crystal	symmetry	case	method	result
PtPd	P6_3/mmc	-	DFT (r2SCAN)	mean density of states in a window of roughly ±0.2 eV centred on E_F 1.788 states/eV per atom; mean magnitude of the group velocity on the Fermi surface 3.092 10⁵ m/s; Drude plasma energy ħω_p averaged over directions 6.422 eV; Drude plasma frequency for light polarized in the basal plane 7.102 eV; intraband plasma frequency ω_p (E ∥ c) 4.783 eV; direction-averaged ρλ 5.034 10⁻¹⁶ Ω m²
BaCaAg2Zn2	P-3m1	-	optB88-vdW	mean density of states in a window of roughly ±0.2 eV centred on E_F 0.603 states/eV per atom
CuAuGaBO4	I-4	-	MS1	calculated energy band gap 0.0 eV
BaSr3SbBr5	Imm2	-	r²SCAN+D4	mean electronic dielectric constant ε_∞ 3.858; polarization-averaged long-wavelength refractive index 1.964
MgHg3O4	Cmmm	-	DFT (LDA)	mean density of states in a window of roughly ±0.2 eV centred on E_F 0.155 states/eV per atom
ZrTiZn2Cu2In2	P-4m2	-	DFT-PBEsol	lowest optical phonon frequency at Γ (imaginary shown as negative) 52.52 cm^-1; ab-plane electron-phonon resistivity at 300 K 34.33 μΩ-cm; ρ_ph(300 K) along c 35.96 μΩ-cm; electron-phonon coupling parameter 0.349; 300 K electron mean free path 5.993 nm
B2S3 (diboron trisulfide)	Cmc2_1	[100] axis strained uniaxially by +1%	r²SCAN+D3(BJ)	ε_s 8
SnSe2 (tin(IV) selenide)	I-42d	[110] axis strained uniaxially by -4.5%	AM05	lowest optical phonon frequency at Γ (imaginary shown as negative) 31.06 cm^-1
SrAl2S2Se2	Cccm	-	PET-MAD-S 1.6+D3(BJ) (machine-learned potential)	B_0 40 GPa
Cu3Ge	Pm-3m	-	hybrid DFT (HSE06)	mean density of states in a window of roughly ±0.2 eV centred on E_F 0.231 states/eV per atom; mean magnitude of the group velocity on the Fermi surface 12.97 10⁵ m/s
RbCsPb2As2	C2/m	-	r²SCAN+D3(BJ)	mean density of states in a window of roughly ±0.2 eV centred on E_F 0.042 states/eV per atom
In4PN2Sb	P-4m2	-	DFT (r2SCAN)	mass density 6.025 g cm⁻³; mean nearest-neighbour (NN) spacing 2.342 Å; lattice parameter a 3.903 Å; unit-cell edge length c 11.58 Å; average N-site bond length (4 nearest neighbors) 2.242 Å